We ran GFN1-xTB (tight binding) on BeSe2 (C2/m) (at 2 gigapascals) (remark: doubtful) and found that its ΔH relative to Pnnm is 8.810 meV atom⁻¹.

When diindium selenide (P63/mmc) (at 4 gigapascals) is calculated with DFT-HSE06 (remark: doubtful: it includes the strain energy of another functional's geometry), the ΔH relative to Pnnm is -36.95 meV atom⁻¹.